Simulation summary

According to r²SCAN+rVV10, the polar Pca2₁ phase of Hf0.5Zr0.5O2 with 6.25 cat.% Sc and compensating vacancies on 1.56% of O sites ((001) film, εxx = εyy = +3%, single SQS cell (Hf15Zr15Sc2O63)) has a CN_eff(O) of 3.3 and a mean bond distance of O to its bonded neighbours of 2.149 Å.